Computed values

Formula  Symmetry  Case  Theory  Computed largest energy gap near the Fermi level [eV]  Computed occupied-unoccupied gap [eV]  experiment
ordered Si0.5Ge0.5  Cm  neutral Si-on-Ge antisite (site 1 of 6), 36-atom cell  HSE06@PBE  0.714  0.714  Si0.5Ge0.5 (alloy, amorphous): optical gap = 1.43 eV (film, hydrogenated a-Si,Ge:H, about 50 at.% Ge, magnetron sputtered, Tauc plot)